Calculated properties

1. Co substituting for Sc at the coincidence interface of Al3Sc(111) with N-terminated WC-type TaN(0001), solute at its lowest-energy site, one per 0.87 nm², with TaN strained -1.6% and -1.6% to fit a 1:4 surface-cell match at 0° rotation: DFT-r2SCAN (remark: an idealized interface, with no sites tried inside the TaN) d_min(Co-Al) at the Co solute 2.23 Å, d_min(Co-N) at the Co solute 2.87 Å, atoms-in-molecules (AIM) charge of the Co solute atom -3.96 e, Hirshfeld-projected local moment on the Co impurity atom 0.00 μB, atomic volume of the Co solute (Voronoi) 12.0 Å3
2. rock salt-type ZnS:Mg (41.7% of cations), stress-free, Zn28Mg20S48 SQS supercell, one configuration: r2SCAN+rVV10 Zn effective coordination number 6.0, average bond length of Zn 2.537 Å, Mg effective coordination number 6.0, average bond length of Mg 2.575 Å, S effective coordination number 6.0, average bond length of S 2.552 Å
3. ZrCl4 on clean Re(0001), adsorbed without dissociation, 0.95/nm²: rev-vdW-DF2 shortest bond from adsorbate Zr to surface Re 2.71 Å
4. combined attack of HF(aq) and H3O⁺(aq) that cleaves the Si–N bond in silicon nitride modeled as the cluster Si(NHSiH3)2(NH2)-NH2, microsolvated by 3 additional H2O, c(preassociated etchant) = 1 mol/L, associative path: PBE0-D3(BJ)/SMD//B3LYP-D4 (remark: this method missed its lab check; rough, as its top isn't a saddle; ωB97M-V's Si-N barriers are far below those from measured etch rates) free energy of activation ΔG_act (25 °C, max. rise from reactants or any prior minimum) 38.9 kJ mol⁻¹, log₁₀(k_TST/s⁻¹) per bond (25 °C, [preassociated etchant] = 1 M) 6.0
5. amorphous Ga-Zn oxide (Ga:Zn = 2:1), H atom (neighbours Ga at 1.69 Å (which has 4 O), Zn at 2.02 Å (3 O), Ga at 2.10 Å (4 O); nearest O at 2.43 and 2.45 Å) at an O vacancy with one H 2.0 Å away (charge -1; as H on metal; the missing O was bonded to 2 Ga and 2 Zn; the metals nearest to the vacant site are Ga at 1.5 Å, Zn at 1.6 Å, Ga at 2.0 Å, Zn at 2.7 Å and Zn at 2.8 Å): HSE06 on r2SCAN geometries (remark: such values missed their lab check, which had only other elements; a learned potential made the glass; metals trap two of the electrons) C_Q (e²qQ/h) of ²H 0.040 MHz, quadrupole asymmetry parameter η 0.39
6. the reaction CH3CH2OH* → CH3CH2O* + H* on Ru(0001) precovered with 1.3 dmbd per nm², 1.59 nm² cell, dmbd: 2,3-dimethylbutadiene: rev-vdW-DF2 (remark: this method missed its lab check on clean surfaces' barriers) ETS − EIS, with the adsorbed reactant as initial state 0.68 eV, activation energy of the reverse reaction from the separately adsorbed products 1.37 eV
7. trifluoroacetylacetone (enol) adsorbed on bare C54-TiSi2(001), adsorbed without dissociation, 0.64/nm²: optB88-vdW (remark: not checked against measurements; the thin slab distorts; the surface is metastable, as it has a lower form) Ead (negative values indicate attraction to the surface) -2.95 eV
8. B-Ta2O5 (C2/c), interstitial Co: DFT-HSE06 (remark: a lower state may be missing; less sure for a partly filled d or f shell; the host's gap is unsure; this method missed its lab check) (4+/3+) thermodynamic transition level above the valence band edge 0.56 eV, (4+/3+) thermodynamic transition level below the conduction band edge 4.19 eV, (3+/2+) thermodynamic transition level above the valence band edge 1.59 eV, (3+/2+) thermodynamic transition level below the conduction band edge 3.16 eV, (2+/+) thermodynamic transition level above the valence band edge 3.78 eV, (2+/+) thermodynamic transition level below the conduction band edge 0.97 eV
9. the aqueous conversion of [Ca(C4H4O6)(OH)(H2O)4]⁻ (distorted octahedral, singlet, ligand bound by 1 carboxyl O, protonated at alcohol O ×2) to [Ca(C4H3O6)(H2O)4]⁻ (capped trigonal prismatic, singlet, ligand bound by 1 alcohol O, 1 alcohol OH and 1 carboxyl O, protonated at coordinated alcohol O), balanced by liquid water; ligand, in any protonation state: L-tartrate: r2SCAN-D4/SMD//B3LYP-D4 with no outer waters (remark: not checked against measurements) ΔG°(25 °C) 3.0 kJ mol⁻¹
10. amorphous In-Ga-Zn oxide (In:Ga:Zn = 4:1:1), Zn atom (bonded to 5 O; 3.37 Å from the defect) at interstitial H (charge +1; as a hydroxyl; nearest metals Zn at 2.5 Å, In at 2.6 Å, In at 2.6 Å, In at 3.3 Å and Zn at 3.4 Å): DFT-r2SCAN (remark: not checked against measurements; a learned potential made the glass; without the cell's charged background, about 0.2 eV higher per unit of positive charge; with the core hole its sign may differ) initial-state Zn 1s core-level binding energy shift relative to the Zn average in the defect-free film -0.34 eV, Zn 1s binding energy shift in the initial-state approximation, relative to the same atom without the defect -0.01 eV
11. Mo3Si (Pm-3n), Cd on Si's site: optB86b-vdW on r2SCAN geometries (remark: not checked against measurements) defect formation energy of dissolved Cd, chemical potentials fixed by bulk Cd and bulk Si 2.52 eV
12. gaseous InEt2(hmds), name: (bis(trimethylsilyl)amido)diethylindium (INCA-1): G0W0@ωB97X-D3(BJ)//ωB97X-D3(BJ) (remark: not checked against measurements) BE of occupied level 2 (levels counted from the highest, degeneracies grouped) 9.2 eV, BE of occupied level 3 (levels counted from the highest, degeneracies grouped) 9.2 eV, BE of occupied level 4 (levels counted from the highest, degeneracies grouped) 10.6 eV, BE of occupied level 5 (levels counted from the highest, degeneracies grouped) 11.0 eV, BE of occupied level 6 (levels counted from the highest, degeneracies grouped) 11.2 eV, BE of occupied level 7 (levels counted from the highest, degeneracies grouped) 11.5 eV
13. a-TiSi2O6, reaction Si-O + H2O → Si-OH + H-O of one molecule with one Si-O bond, for one representative 1.61 Å Si–O bond, attacked Si coordinated by 4 O, leaving O by 2 Si, Si–O–Si angle 155°: rev-vdW-DF2 on r2SCAN+rVV10 geometries (remark: barely checked against measurements; a learned potential made the glass; other bonds change too; probably about 0.2 eV too low, to judge by coupled cluster on molecules; the search is unsure in glasses with a metal; includes the molecule's move from another atom, where it may react more easily) energy barrier relative to the most stable pre-reaction complex at the bond 1.60 eV
14. (Ca, Ti) co-doped layered hexagonal AlN with 16.7% Ca and 16.7% Ti on the cation sites, layers held flat, on a wurtzite-phase (0001) template at +1% epitaxial strain, single quasirandom Al32Ca8Ti8N48 supercell: r2SCAN+rVV10 mean Bader charge on Al atoms 2.51 e, mean Bader charge on Ca atoms 1.38 e, mean Bader charge on Ti atoms 2.03 e, mean Bader charge on N atoms -2.24 e
15. monoclinic HfO2 (P21/c), Ti on Hf's site next to interstitial H, net spin 0 μB at charge +1 and 1 μB at charge 0, in a metastable form at charge +1: DFT-HSE06 (remark: such barriers missed their lab check, and real ones can be far lower) classical electron-capture energy barrier from the crossing of the configuration-coordinate curves, initial charge +1 0.45 eV, Marcus-theory energy barrier to electron capture, initial charge +1 0.46 eV
16. F_O in amorphous In-Ga-Zn-O (In:Ga:Zn = 5:1:6), O site, original bond lengths In–O 2.03 Å, Zn–O 2.05 Å, In–O 2.09 Å, Zn–O 2.44 Å: HSE06 (relaxed in HSE06) (remark: a learned potential made the glass; not checked against measurements; one site in one model) Fermi level, counted upwards from the conduction band minimum, at which the ion takes two electrons and parts into a neutral O vacancy and a distant ion (charge +1) 0.34 eV